Simulation summary

Formula	Symmetry	System	Method	Remark	Result	expt.
ZrNiCuAl intermetallic	P63mc, #186	-	EAM (force field)	-	Hill-averaged shear modulus GH 24.79 GPa; VRH Young's modulus 69.00 GPa; C11 136.4 GPa; C12 106.7 GPa; C13 74.66 GPa; C33 170.8 GPa	-
Ga4As2BiP	I-4, #82	-	DFT (r2SCAN)	-	cell parameter a 5.777 Å; c 11.54 Å; mass per unit volume 5.765 g/cc; average distance from each atom to its closest neighbor 2.455 Å; shortest Ga–neighbor distance in the first coordination shell 2.406 Å; longest Ga–X distance (X = first-shell neighbor) 2.663 Å	-
vanadium diboride (VB2)	R-3m, #166	-0.8% [0001] uniaxial strain	rSCAN	-	density of electronic states g(E) within roughly 0.2 eV on either side of the Fermi level 0.181 states/eV per atom	-
LaCu2Ga3 intermetallic	P6/mmm, #191	biaxially strained by -0.8% in the (10-10) plane	PET-OMat-S (machine-learned potential)	-	average volume per atom 17.5 Å^3/atom	-
potassium copper chloride KCuCl2	R-3m, #166	-	DFT (r2SCAN)	-	frequency of the lowest Γ-point optical mode (negative values denote imaginary frequencies) 88.24 cm⁻¹; relative permittivity εr (electronic contribution, averaged over directions) 2.246; isotropically averaged refractive index n(λ → ∞) 1.499; linear birefringence (e-ray index minus o-ray index) 0.125	-
ruthenium aluminum chloride RuAlCl6	R-3m, #166	+2% [0001] uniaxial strain	hybrid DFT (HSE06)	not the ground state	calculated band gap Eg 2.25 eV	-
stannite copper manganese tin sulfide	I-42m, #121	biaxially strained by +0.5% in the (110) plane	DFT (PBEsol)	-	frequency of the lowest Γ-point optical mode (negative values denote imaginary frequencies) 72.15 cm⁻¹	-
BaB2SnO6	R-3	-1.5% biaxial strain in the (0001) plane	r2SCAN+SOC	-	E_strained − E_unstrained 3.472 meV/atom; average in-plane stress (tensile positive) -2.838 GPa	-
Ba2Mg2AlGa5 intermetallic	C222, #21	-	MACE-MPA-0 (machine-learned potential)	-	compression modulus 43 GPa	-
Ti2Ag2Cu2InAl	P-4m2, #115	-	PET-OMat-S (machine-learned potential)	-	frequency of the lowest Γ-point optical mode (negative values denote imaginary frequencies) 45.79 cm⁻¹	-
TiGeO4	Pmc21, #26	-	DFT (r2SCAN)	-	formation energy -2.50 eV atom⁻¹	-
YZn3Ru2 intermetallic	Cmmm, #65	fixed YZn3Co2 cell	PET-OMat-S (machine-learned potential)	without LO-TO splitting	ω_max(Γ) 326 cm⁻¹	-
wurtzite beryllium sulphide	-	-	DFT (r2SCAN)	-	average volume per atom 14.5 Å^3/atom	-
CaIrRh	Imma	on the lattice of SrIrRh	WC	-	density of electronic states g(E) within roughly 0.2 eV on either side of the Fermi level 1.070 states/eV per atom	-
Zr5Pt3	P-4m2	-	DFT (PBEsol)	-	formation energy -0.76 eV atom⁻¹	-
zirconium palladium germanide ZrPdGe2	P4/nmm, #129	-	hybrid DFT (HSE06)	-	frequency of the lowest Γ-point optical mode (negative values denote imaginary frequencies) 87.43 cm⁻¹	-
W3VCN	Imm2, #44	biaxially strained by +1.5% in the (010) plane	DFT (r2SCAN)	-	cell parameter a 4.279 Å; b lattice parameter 4.226 Å; c 7.986 Å; mass per unit volume 14.46 g/cc; average distance from each atom to its closest neighbor 2.090 Å; shortest C–neighbor distance in the first coordination shell 2.102 Å	-
Ti4WV3C4	R3m	-	PET-OMAD-S (machine-learned potential)	-	formation energy -0.56 eV atom⁻¹	-
HfZr2Ru3 intermetallic	P4/mmm, #123	under uniaxial strain of -4.5% in the [001] direction, other dimensions fixed	MACE-MPA-0 (machine-learned potential)	-	E_strained − E_unstrained 40.84 meV/atom; σ (uniaxial, tension positive) -17.48 GPa	-
NbO	Pm-3m	+0.5% uniaxial strain along [111]	hybrid DFT (HSE06)	-	calculated band gap Eg 0.00 eV	unstrained NbO (NaCl type, Pm-3m): band gap 0 eV (a metal, no gap)
NbWS4	Amm2	-	HSE06+D3(BJ)	doubtful; without LO-TO splitting	ω_max(Γ) 456 cm⁻¹	-
niobium titanium silicide NbTiSi4	C2/m, #12	-	DFT (PBEsol)	-	frequency of the lowest Γ-point optical mode (negative values denote imaginary frequencies) 164.2 cm⁻¹	-
Sr2PdCu intermetallic	R3m, #160	under biaxial strain of -3% in the (11-20) plane, other dimensions fixed	DFT (PBEsol)	-	density of electronic states g(E) within roughly 0.2 eV on either side of the Fermi level 0.638 states/eV per atom; average Fermi velocity 4.578 10⁵ m/s; E_strained − E_unstrained 11.04 meV/atom; average in-plane stress (tensile positive) -2.014 GPa	-
ZrTa2 intermetallic	Fd-3m, #227	-	rMS-RPBEl	-	average volume per atom 20.0 Å^3/atom	-
Zr2CAs	R3m, #160	-	DFT (PBEsol)	-	compression modulus 169 GPa	-
cesium lead fluoride CsPb2F5	I4/mmm, #139	-	DFT (PBEsol)	-	average volume per atom 19.4 Å^3/atom	-
Au3In	P4/mmm	-	DFT (PBEsol)	-	frequency of the lowest Γ-point optical mode (negative values denote imaginary frequencies) 54.94 cm⁻¹; basal-plane ρe-ph at 300 K 9.307 micro-ohm cm; phonon-limited electrical resistivity ρc at 300 K 11.54 micro-ohm cm; electron-phonon coupling strength λ 0.554; mean free path le of conduction electrons at 300 K 9.993 nm	-
RbLi2Sb	Amm2	-	WC	-	calculated smallest valence-to-conduction band gap at the same k-point 0.647 eV	-
Pb2HgSSe2	P3m1, #156	-	r2SCAN+SOC	-	formation energy -0.33 eV atom⁻¹	-
strontium ruthenium aluminum oxide Sr2RuAlO6	Fm-3m, #225	biaxially strained by +0.5% in the (001) plane	HSE12s	not the ground state	max. atomic spin moment ms 1.863 μ_B; E_strained − E_unstrained 0.617 meV/atom; average in-plane stress (tensile positive) 1.754 GPa	-
wurtzite magnesium selenide	-	biaxially strained by +1.2% in the (10-10) plane	hybrid DFT (HSE06)	-	calculated smallest valence-to-conduction band gap at the same k-point 3.601 eV	unstrained MgSe (zinc blende, F-43m): band gap 4.05 eV (300 K)
CsKAl2Pb2	P4mm	-	DFT (r2SCAN)	without LO-TO splitting	ω_max(Γ) 252 cm⁻¹	-